DFT results

| Formula | Space group | Functional | Calculated band gap [eV] |
|---|---|---|---|
| InAl₂As₂P | P3m1 | QSGW | 1.88 |